According to PBEsol, an In dopant on an Ag site (In_Ag) (site 6 of 6) in Ag₂Cu (space group P3m1) (site fraction 1/24) has a substitutional energy of -0.2 eV.

According to BEEF-vdW, Hg substituting for Ag in AgGa3As2Se2 (space group P-4m2) (1 in 4) has a substitutional energy of 0.8 eV.

At the PBEsol level, a P dopant on a B site (P_B) in Sr₂Pt₆BSb (space group R3̄m) (site fraction 1/4) shows a substitutional energy of 0.4 eV.

At the SevenNet-0 (machine-learned potential) level, a Ti dopant on a Sc site (Ti_Sc) (4-fold site) in Sc₂CrC₂ (space group C2/m) (site fraction 1/12) shows a substitutional energy of -0.2 eV.

At the MACE-MPA-0 (machine-learned potential) level, a Ga dopant on a B site (Ga_B) (3-fold site) in TaMn₂B₄ (space group Immm) (site fraction 1/20) shows a substitutional energy of 4.3 eV.

According to r2SCAN+SOC, a Br dopant on a B site (Br_B) in AlB2-type HfB₂ (site fraction 1/16) has a substitutional energy of 10.0 eV.

According to HSE06, a Ba dopant on a Sr site (Ba_Sr) in SrPd₂Al (space group R3̄m) (site fraction 1/8) (remark: doubtful: it includes the strain energy of another functional's geometry) has a substitutional energy of 0.2 eV.

At the PET-MAD-S 1.6 (machine-learned potential) level, Nb substituting for W (next to 8 V and 6 W) in TaV2W3 (space group P4/mmm) (1 in 12) shows a substitutional energy of 0.2 eV.

At the HSE06 level, a Mg dopant on a Ti site (Mg_Ti) in Ti₂TaCo₃ (space group P4/mmm) (site fraction 1/8) (remark: doubtful: it includes the strain energy of another functional's geometry) shows a substitutional energy of -7.1 eV.

At the PET-MAD-S 1.6 (machine-learned potential) level, a Ga dopant on a Ge site (Ga_Ge) in Zr₃Nb₂Ge₃ (space group P6₃/mcm) (site fraction 1/12) shows a substitutional energy of 0.4 eV.

According to r2SCAN, a Si dopant on a Ge site (Si_Ge) (site 2 of 2) in CdZnGe₂As₄ (space group I4̄) (site fraction 1/8) has a substitutional energy of -0.2 eV.

According to r2SCAN+rVV10, Zn substituting for Co in CoPt3 (space group Pm-3m) (1 in 8) (remark: doubtful) has a substitutional energy of -0.9 eV.

According to r2SCAN, Pd substituting for Ca (site 1 of 2) in Ca3V2O8 (space group C2/m) (1 in 12) (remark: doubtful: the cell's symmetry or starting geometry may have kept it from a lower structure) has a substitutional energy of 7.6 eV.

According to PBEsol, a Si dopant on a Ga site (Si_Ga) (4-fold site) in Ga₄VO₈ (space group C2/m) (site fraction 1/8) has a substitutional energy of -1.9 eV.

At the r2SCAN+D4 level, a Ba dopant on a Rb site (Ba_Rb) in Rb₂NaMgF₆ (space group I4/mmm) (site fraction 1/6) (remark: doubtful: it includes the strain energy of another functional's geometry) shows a substitutional energy of -7.2 eV.

According to r2SCAN, an Ag dopant on a Cd site (Ag_Cd) (site 3 of 3) in Cd₃Ga₂HfO₈ (space group P1) (site fraction 1/6) has a substitutional energy of 2.8 eV.

At the rev-vdW-DF2 level, Ba substituting for Sr (site 2 of 2) in Sr3ScTa2O9 (space group P-3m1) (1 in 6) (remark: doubtful: it includes the strain energy of another functional's geometry) shows a substitutional energy of 0.0 eV.

According to LDA, a K dopant on a Ca site (K_Ca) in CaCu₂O₃ (space group Pmmn) (site fraction 1/8) (remark: doubtful: it includes the strain energy of another functional's geometry) has a substitutional energy of 3.6 eV.

According to PET-OMat-S (machine-learned potential), a Co dopant on an Ir site (Co_Ir) in V₆IrNi (space group Pm3̄) (site fraction 1/4) has a substitutional energy of 1.3 eV.

At the r2SCAN+rVV10 level, a Na dopant on a Mg site (Na_Mg) in alpha-Mg₃N₂ (site fraction 1/24) shows a substitutional energy of 3.4 eV.

At the r2SCAN level, a Si dopant on a B site (Si_B) (site 2 of 2) in InGa₂B₂As₅ (space group R3m) (site fraction 1/8) (remark: doubtful) shows a substitutional energy of -0.5 eV.

According to PBEsol, a K dopant on a La site (K_La) in double perovskite MgLa₂GeO₆ (site fraction 1/6) has a substitutional energy of 8.3 eV.

According to r2SCAN, a Ge dopant on a Si site (Ge_Si) (3-fold site) in Ca₂RuSi₂ (space group C2/m) (site fraction 1/12) has a substitutional energy of 0.2 eV.

According to r2SCAN, P substituting for C (next to 4 Hf and 2 Zr) in HfZr2C3 (space group I4/mmm) (1 in 15) has a substitutional energy of 0.1 eV.

At the PBEsol level, an Al dopant on a Zn site (Al_Zn) (next to 4 S) in Mg₂Zn₂S₃Se (space group R3m) (site fraction 1/8) shows a substitutional energy of 0.8 eV.

At the r2SCAN+D3(BJ) level, Se substituting for O in Zn2BiSbO6 (space group R-3) (1 in 18) (remark: doubtful: it includes the strain energy of another functional's geometry) shows a substitutional energy of 2.6 eV.

At the HSE06 level, a Sr dopant on a Rb site (Sr_Rb) in RbAuC₂ (space group P4/mmm) (site fraction 1/8) (remark: doubtful: it includes the strain energy of another functional's geometry) shows a substitutional energy of -0.3 eV.

According to LDA, a Re dopant on a Cu site (Re_Cu) in CuSiO₃ (space group P2₁/m) (site fraction 1/6) (remark: not the ground state; doubtful: it includes the strain energy of another functional's geometry) has a substitutional energy of 1.3 eV.

According to PBEsol, a Se dopant on a N site (Se_N) in Hf₄ZnN₂S (space group P6̄m2) (site fraction 1/8) has a substitutional energy of 4.1 eV.

According to PET-OMAD-S (machine-learned potential), an In dopant on a Zn site (In_Zn) in Ti₅PtZn₂ (space group C2/m) (site fraction 1/8) has a substitutional energy of 0.1 eV.

At the r2SCAN level, a Ge dopant on a Ga site (Ge_Ga) in CrGaF₄ (space group C2/c) (site fraction 1/6) (remark: doubtful) shows a substitutional energy of 1.0 eV.

According to HSE06, Ta substituting for Co in L10 CoPt (space group P4/mmm) (1 in 16) (remark: doubtful: it includes the strain energy of another functional's geometry) has a substitutional energy of -2.4 eV.